Calculated properties

Q: What does r2SCAN give for AlCrV6 in Amm2?
A: The volume per atom is 13 Å^3/atom.

Q: What does r2SCAN give for Sn4Au2Rh in C2/m?
A: The volume per atom is 23 Å^3/atom.